formula  space group  method  remark  mixing energy relative to Ga2O3 and Gd2O3 in the C2/m structure [meV per atom]
GdGa3O6  C2/m  PBEsol  doubtful: the cell and its end members may not have kept one structure  74.51